DFT results

1. TaPd2In [#123]: PBEsol+DMFT largest screened d-shell local moment in the paramagnetic phase 0.009 μ_B, maximum instantaneous local moment of a d shell 0.796 μ_B, quasiparticle mass renormalization 1.014
2. TiMnFe2 [#123]: PBEsol+DMFT largest screened d-shell local moment in the paramagnetic phase 2.578 μ_B, maximum instantaneous local moment of a d shell 3.001 μ_B
3. ZnRhTe [#216], at the lattice parameters of MnRhTe: PBEsol+DMFT largest screened d-shell local moment in the paramagnetic phase 0.059 μ_B, maximum instantaneous local moment of a d shell 1.054 μ_B, quasiparticle mass renormalization 1.070
4. L12 PtCo3, under biaxial strain of -2.4% in the (110) plane, other dimensions fixed: PBEsol+DMFT largest screened d-shell local moment in the paramagnetic phase 0.721 μ_B, maximum instantaneous local moment of a d shell 1.608 μ_B, quasiparticle mass renormalization 2.038
5. FeCo2Ni9 [P4/mmm]: PBEsol+DMFT largest screened d-shell local moment in the paramagnetic phase 2.482 μ_B, maximum instantaneous local moment of a d shell 2.718 μ_B
6. Y4Co3Zn [#25]: PBEsol+DMFT largest screened d-shell local moment in the paramagnetic phase 0.354 μ_B, maximum instantaneous local moment of a d shell 1.460 μ_B, quasiparticle mass renormalization 1.353
7. Ru2Ge3 [R-3c]: PBEsol+DMFT largest screened d-shell local moment in the paramagnetic phase 0.018 μ_B, maximum instantaneous local moment of a d shell 1.418 μ_B
8. LaCoPbN [P4/nmm]: PBEsol+DMFT largest screened d-shell local moment in the paramagnetic phase 0.681 μ_B, maximum instantaneous local moment of a d shell 1.499 μ_B, quasiparticle mass renormalization 2.138
9. CdMoF6 [#148]: PBEsol+DMFT largest screened d-shell local moment in the paramagnetic phase 1.864 μ_B, maximum instantaneous local moment of a d shell 2.089 μ_B
10. Fe6Cu3PdNi2 [P4/mmm]: PBEsol+DMFT largest screened d-shell local moment in the paramagnetic phase 2.347 μ_B, maximum instantaneous local moment of a d shell 2.635 μ_B
11. RbCrVCl6 [#163], +1.5% (0001) biaxial strain: PBEsol+DMFT largest screened d-shell local moment in the paramagnetic phase 3.005 μ_B, maximum instantaneous local moment of a d shell 3.127 μ_B
12. Ti2TaAl [#123]: PBEsol+DMFT largest screened d-shell local moment in the paramagnetic phase 0.140 μ_B, maximum instantaneous local moment of a d shell 1.639 μ_B, quasiparticle mass renormalization 1.120
13. Fe2Co5Ni5 [C2/m], -1% biaxial strain in the (010) plane: PBEsol+DMFT largest screened d-shell local moment in the paramagnetic phase 2.143 μ_B, maximum instantaneous local moment of a d shell 2.530 μ_B
14. Zr2MnIr2NiAl2 [#115]: PBEsol+DMFT largest screened d-shell local moment in the paramagnetic phase 0.707 μ_B, maximum instantaneous local moment of a d shell 2.002 μ_B, quasiparticle mass renormalization 1.429
15. Ta3Co4Ag [#156]: PBEsol+DMFT largest screened d-shell local moment in the paramagnetic phase 1.153 μ_B, maximum instantaneous local moment of a d shell 1.732 μ_B, quasiparticle mass renormalization 2.142
16. RuNb2Cr2N5 [#44]: PBEsol+DMFT largest screened d-shell local moment in the paramagnetic phase 2.204 μ_B, maximum instantaneous local moment of a d shell 2.644 μ_B